Calculated properties

crystal & space group & functional & cell volume per atom [Å³/atom] \\
\hline
RbIrS2 & #166 & r2SCAN+rVV10 & 20.8 \\
PbThTe & P4/nmm & PBEsol & 29.6 \\
BaSn3Sb2 & #164 & r2SCAN+rVV10 & 30.4 \\
NaCaBi & Pnma & r2SCAN & 33.0 \\
BeVO2(PO4) & #1 & r2SCAN & 12.6 \\
CsCuCdI6 & #3 & r2SCAN+rVV10 & 42.2 \\
Pt5Hg4 & I4/mmm & r2SCAN & 17.4 \\
Sr3Hg2 & #127 & r2SCAN+rVV10 & 35.5 \\